DFT results

Formula & Symmetry & Case & Functional & Remark & Static relative permittivity \\
\hline
Ga2Al3As5 & I-4m2 & under biaxial strain of +1.6% in the (001) plane & GGA-PBE & doubtful & 14.1 \\